According to transition-state theory on r²SCAN+rVV10, the reaction O-H* + Hf(MeCp)2Me2 → O-Hf(MeCp)2Me* + CH4 (Hf(MeCp)2Me2 = dimethylbis(methylcyclopentadienyl)hafnium) at a full inhibitor layer of (dimethylamino)trimethylsilane (bound by SiMe3(NMe2) + H* → SiC3H9* + C2H7N; 2.8 per nm²), less one molecule per cell, on OH-terminated amorphous SiO₂ (4.1 OH nm⁻²) (1.45 nm² surface unit cell, gas-phase pressure of 10 Pa) (remark: not checked against measurements; one patch of a glass that a learned potential made; the slab has a lower form; with estimated vibrations) has a log10 of the net rate per site in s⁻¹ at 150 °C, ignoring competing reactions of -6.4, a log10 of the net rate per site in s⁻¹ at 250 °C, ignoring competing reactions of -5.6 and a log10 of the net rate per site in s⁻¹ at 350 °C, ignoring competing reactions of -5.1. According to r²SCAN + SOC, Ba₃Ge₂N₂ (P2₁/m) (relaxed using the r2SCAN functional, b the shortest axis and c the longest) (remark: without dispersion, so weakly bound layers or chains may lie too far apart) has a resistivity × mean free path (constant MFP, based on direction-averaged conductivity) of 56.8 ×10⁻¹⁶ Ω m². At the LAK ΔSCF on r²SCAN geometries level, a Zn atom (neighbours O at 1.93, 1.93 and 2.03 Å; H at 1.60 Å; nearest metal Zn at 2.62 Å; 1.6 Å from the defect) at an O vacancy holding one H (charge +1; as H on metal; the missing O was bonded to 2 In and 2 Zn; nearest metals Zn at 1.8 Å, Zn at 2.3 Å, In at 2.5 Å, In at 2.6 Å and Zn at 2.8 Å) in a-InZnO (In:Zn = 1:3) (remark: not checked against measurements; a learned potential made the glass; without the cell's charged background, about 0.2 eV higher per unit of positive charge) shows a Zn 2p XPS binding energy shift vs. the mean over Zn atoms in the defect-free film of 0.20 eV. According to r2SCAN, an O atom (bonded to 2 In and 1 Ga at 1.88 to 2.22 Å) in amorphous In-Ga-Zn oxide (In:Ga:Zn = 3:1:1) (defect-free, quenched sample 4) (remark: such values missed their lab check; a learned potential made the glass) has a C_Q(¹⁷O) of 3.08 MHz and an asymmetry parameter of the nuclear quadrupole interaction of 0.27. At the r²SCAN+rVV10 level, the reaction Si-H* + HfCl4 → Si-Cl* + HfHCl3 (ligand's swap with surface hydrogen) on H-terminated Si(100)-(2×1) with one H per dimer atom (surface supercell of 1.18 nm²) shows a transition-state interatomic distance of the Si–Cl bond made in the reaction of 2.27 Å, a transition-state interatomic distance of the Hf–H bond made in the reaction of 1.89 Å, a R(Si-H) in the transition-state geometry, bond broken of 1.92 Å, a R(Hf-Cl) in the transition-state geometry, bond broken of 2.59 Å and a lower bound on the imaginary mode frequency at the first-order saddle point of 33 cm-1. At the scalar-relativistic r²SCAN level, the Nb + Cs system (two neutral atoms in free space) (lowest unrestricted SCF solution located) shows an excess of α over β electrons at an interatomic distance of 0.35 Å of 0.00, an excess of α over β electrons at an interatomic distance of 0.4 Å of 0.00, an excess of α over β electrons at an interatomic distance of 0.45 Å of 4, an excess of α over β electrons at an interatomic distance of 0.5 Å of 4, an excess of α over β electrons at an interatomic distance of 0.6 Å of 0.00 and an excess of α over β electrons at an interatomic distance of 0.7 Å of 2. According to a collision-limit estimate on ωB97M(2)//PBE0-D3(BJ), the gas-phase reaction Co(acnac)3 → Co(acnac)2 + acnac (acnac: 4-methylamino-3-penten-2-onato) (remark: not checked against measurements; the functionals disagree widely; far from the other functionals; a ground state's spin is unsure) has an upper-bound log10 k(p→∞) at 200 °C, with k in s⁻¹ of -5.6, an upper-bound log10 k(p→∞) at 300 °C, with k in s⁻¹ of -0.5 and an upper-bound log10 k(p→∞) at 400 °C, with k in s⁻¹ of 3.1. According to r2SCAN, the coherent twin boundary with (111) as the twin plane in Cu (Fm3̄m) (2% biaxial compressive strain in the plane) (remark: rough) has an expansion normal to the fault plane of 0.00 Å. At the r²SCAN+rVV10 level, (Sc + Sb)-doped rutile TiO₂ (8-f.u. cell, Ti sites substituted with 2 Sc and 2 Sb) (lowest-energy arrangement identified, zero stress, space group C2/m) (remark: not checked against measurements) shows a max. O displacement from ideal site of 0.10 Å. According to LAK on r²SCAN geometries, an O atom (bonded to 4 Ga; 2.82 Å from the defect) at an O vacancy (charge +2; the missing O was bonded to 3 Ga; nearest metals Ga at 1.9 Å, Ga at 2.1 Å, Ga at 2.3 Å, Ga at 3.0 Å and Ga at 3.1 Å) in amorphous-phase Ga₂O₃ (remark: such values missed their lab check; a learned potential made the glass; includes a lasting rearrangement of the glass) has a C_Q(¹⁷O) of -3.38 MHz. At the ωB97M-V//ωB97X-D3(BJ) level, the gas-phase silylation Rh(CH2CHCHCH2)Cp + SiH4 → Rh(CH2CHCHCH2)(SiH3) + CpH (remark: not checked against measurements) shows a H(products) − H(reactants) at 298 K of 183.8 kJ/mol, a free enthalpy of reaction ΔrG at 100 °C and 1 bar of 164.7 kJ/mol, a free enthalpy of reaction ΔrG at 200 °C and 1 bar of 159.4 kJ/mol, a free enthalpy of reaction ΔrG at 300 °C and 1 bar of 154.0 kJ/mol and a free enthalpy of reaction ΔrG at 400 °C and 1 bar of 148.5 kJ/mol. According to HSE06, V_O defect in the interface region of a-Al₂O₃ on a-In₃GaZn₂O₈ (z = 2.2 Å into amorphous Al₂O₃, with z = 0 at interface 1) (remark: one site in one model; one charge is only metastable; this method missed its lab check) has a Fermi level above the amorphous In₃GaZn₂O₈ VBM at which charge states +1 and 0 have equal formation energy of 2.58 eV. At the r²SCAN with semicore states level, an O atom (bonded to 2 In and 2 Zn at 2.09 to 2.14 Å) in amorphous phase of In-Ga-Zn-O with 4:2:3 cation stoichiometry (defect-free quenched configuration #2) (remark: such values missed their lab check; a learned potential made the glass) shows a C_Q(¹⁷O) of 2.38 MHz. According to r²SCAN+rVV10, a regular In-O bond near the interface of amorphous SiO2 on amorphous InGaZnO4 (model 2) (0.4 Å into the amorphous SiO2 from interface 1, total charge 0, reaction: among the atoms of In-O + H2, a step that breaks H-H and forms In-H and O-H) (remark: one path at one site in one model; not checked against measurements) has a reaction energy ΔEr (EFS − EIS) of 1.36 eV. According to r²SCAN+rVV10//rev-vdW-DF2, F loss from PF₂* to give PF* and F* on the Si-terminated (101̄1) facet of hexagonal-phase MoSi₂ (remark: not checked against measurements; the surface itself rearranges) has an energy of reaction with all species adsorbed separately of -0.31 eV. At the PBEsol on r²SCAN+rVV10 geometries level, a free-standing rock-salt (Fm-3m) MgO(100) slab with 8 cation layers (5 adsorbed H₂O per face in a 2×2 cell (35 Å²)) (remark: the same calculation in r2SCAN+rVV10 missed its lab check) shows a surface energy per unit area (mean of both faces, relative to the crystal and free H2O at 0 K) of -1.08 J/m^2 and a binding energy per adsorbed H₂O relative to the pristine film (negative for favorable binding) of -0.911 eV.